molybdenum (Mo) in Im3̄m, no. 229, substitutional tungsten impurity, 108-site supercell by r²SCAN → partial charge on tungsten from Bader analysis -0.18 e, shortest W-Mo interatomic distance 2.73 Å, off-centre shift of tungsten relative to its lattice site 0.00 Å, W coordination number (CN) 8, relaxation volume 0.3 Å³, isotropic part of the elastic dipole tensor 0.5 eV